DFT results

1. AgAsS (Pnma): r²SCAN+D4 D_calc 5.16 g cm⁻³, energy above the lowest-energy combination of other phases 24 meV atom⁻¹
2. PdBi2 (I4/mcm, No. 140): r²SCAN+rVV10 D_calc 12.05 g cm⁻³, cohesive energy of the solid 3.34 eV atom⁻¹, DOS at the Fermi level 0.445 per eV per atom [experiment: PdBi2 (froodite, C2/m): density 11.5 g/cm³ (synthetic, measured)]
3. GaSCl (Pnnm, No. 58): r²SCAN+D4 D_calc 3.18 g cm⁻³, energy above the lowest-energy combination of other phases -28 meV atom⁻¹
4. Y2SiI (P-3m1, No. 164): r2SCAN meta-GGA D_calc 4.70 g cm⁻³, energy above the lowest-energy combination of other phases 154 meV atom⁻¹, cohesive energy of the solid 4.50 eV atom⁻¹, DOS at the Fermi level 0.55 per eV per atom
5. Ca2InS2Br3 (C2/m, No. 12): r²SCAN+rVV10 D_calc 3.51 g cm⁻³, energy above the lowest-energy combination of other phases 48 meV atom⁻¹, cohesive energy of the solid 4.01 eV atom⁻¹
6. BaPtTe2 (Cmcm, No. 63): optB86b-vdW D_calc 7.39 g cm⁻³, DOS at the Fermi level 0.214 per eV per atom
7. boron nitride (BN) (P-6m2, No. 187): r²SCAN+D4 D_calc 2.32 g cm⁻³, energy above the lowest-energy combination of other phases -1247 meV atom⁻¹ [experiment: BN (cubic (β), F-43m): density 3480 kg/m³]
8. Rb2HgO2 (I4/mmm, No. 139): r2SCAN meta-GGA D_calc 5.50 g cm⁻³, energy above the lowest-energy combination of other phases -248 meV atom⁻¹, cohesive energy of the solid 2.68 eV atom⁻¹
9. Ca2PCl (R-3m, No. 166): r²SCAN+rVV10 D_calc 2.43 g cm⁻³, cohesive energy of the solid 4.28 eV atom⁻¹
10. Na2CO3 (C2/c): r2SCAN meta-GGA D_calc 2.61 g cm⁻³, energy above the lowest-energy combination of other phases -235 meV atom⁻¹, cohesive energy of the solid 4.92 eV atom⁻¹ [experiment: Na2CO3 (C2/m): density 2510 kg/m³, or 2.51 g/cm³ (323 to 373 K), cohesive energy 2809.5 kJ/mol (enthalpy of atomisation at 298 K)]
11. BeHfF6 (C2/c, No. 15): r2SCAN meta-GGA D_calc 4.74 g cm⁻³, energy above the lowest-energy combination of other phases 3 meV atom⁻¹, cohesive energy of the solid 5.79 eV atom⁻¹
12. CsAgTe (Cmce): r²SCAN+rVV10 D_calc 5.29 g cm⁻³, cohesive energy of the solid 2.88 eV atom⁻¹
13. ThNF (R-3m): r2SCAN meta-GGA D_calc 9.34 g cm⁻³, energy above the lowest-energy combination of other phases -121 meV atom⁻¹, cohesive energy of the solid 7.00 eV atom⁻¹
14. ordered Zr0.5Ti0.5O2 (P21212, No. 18): r2SCAN meta-GGA D_calc 4.94 g cm⁻³, energy above the lowest-energy combination of other phases 56 meV atom⁻¹, cohesive energy of the solid 7.10 eV atom⁻¹ [experiment: Zr0.5Ti0.5O2 (orthorhombic, Pbcn): density 5.06 g/cm³]
15. rhombohedral dichromium triselenide (R-3, No. 148): r²SCAN+rVV10 D_calc 5.63 g cm⁻³, energy above the lowest-energy combination of other phases -24 meV atom⁻¹, cohesive energy of the solid 3.95 eV atom⁻¹, DOS at the Fermi level 0.03 per eV per atom [experiment: Cr2Se3 (M (monoclinic, I2/m), C2/m): density 5.8 g/cm³; Cr2Se3 (phase not stated): cohesive energy 3.47 eV per atom (heats of formation)]
16. PbYBiSe4 (P2/m): r²SCAN+rVV10 D_calc 6.50 g cm⁻³, energy above the lowest-energy combination of other phases 43 meV atom⁻¹, cohesive energy of the solid 4.06 eV atom⁻¹
17. trisodium yttrium hexafluoride (Na3YF6) (P-1, No. 2): r2SCAN meta-GGA D_calc 3.53 g cm⁻³, energy above the lowest-energy combination of other phases 31 meV atom⁻¹, cohesive energy of the solid 4.82 eV atom⁻¹
18. alpha-caesium lead iodide: r2SCAN meta-GGA D_calc 4.70 g cm⁻³, energy above the lowest-energy combination of other phases 41 meV atom⁻¹, cohesive energy of the solid 2.62 eV atom⁻¹
19. Na4SrBi2 (R-3m, No. 166): r²SCAN+rVV10 D_calc 4.58 g cm⁻³, energy above the lowest-energy combination of other phases 27 meV atom⁻¹, cohesive energy of the solid 2.30 eV atom⁻¹
20. BaCrSe2 (Pmmn, No. 59): r2SCAN meta-GGA D_calc 5.21 g cm⁻³, energy above the lowest-energy combination of other phases 37 meV atom⁻¹, cohesive energy of the solid 4.16 eV atom⁻¹, DOS at the Fermi level 0.26 per eV per atom
21. Rb2WN2F2 (Fmm2, No. 42): r2SCAN meta-GGA D_calc 5.74 g cm⁻³, energy above the lowest-energy combination of other phases 248 meV atom⁻¹, cohesive energy of the solid 4.56 eV atom⁻¹
22. LaPt (Cmcm, No. 63): r²SCAN+rVV10 D_calc 11.14 g cm⁻³, energy above the lowest-energy combination of other phases -89 meV atom⁻¹, cohesive energy of the solid 6.41 eV atom⁻¹, DOS at the Fermi level 0.73 per eV per atom
23. VTc (Pm-3m, No. 221): r2SCAN meta-GGA D_calc 9.10 g cm⁻³, cohesive energy of the solid 5.92 eV atom⁻¹, DOS at the Fermi level 0.317 per eV per atom
24. Sr2GeS4 (P21/m, No. 11): r²SCAN+rVV10 D_calc 3.59 g cm⁻³, energy above the lowest-energy combination of other phases -61 meV atom⁻¹, cohesive energy of the solid 4.55 eV atom⁻¹ [experiment: density 3.56 g/cm³ (monoclinic, calculated from X-ray cell)]